Fe at the Σ5 (210)[001] symmetric tilt grain boundary in bcc Mo, substituting on the most open Mo site, one solute atom per 0.89 nm²; r2SCAN (remark: this method missed its lab check); solute segregation energy, referenced to a substitutional site in bulk Mo (negative values favour segregation) 0.04 eV